Simulation summary

Calculations on YTeCl in Pmmn with derived from perturbation theory for the dielectric response (r2SCAN) yield a principal refractive index difference n$_z$ − n$_y$ (n$_x$ ≤ n$_y$ ≤ n$_z$) of 0.242.

With derived from perturbation theory for the dielectric response (r2SCAN), we obtain for NbS$_2$Cl$_2$ in C2/m a principal refractive index difference n$_z$ − n$_y$ (n$_x$ ≤ n$_y$ ≤ n$_z$) of 0.131.

With derived from perturbation theory for the dielectric response (r2SCAN), we obtain for IrBr$_3$ (iridium tribromide) in C2/m a principal refractive index difference n$_z$ − n$_y$ (n$_x$ ≤ n$_y$ ≤ n$_z$) of 0.001.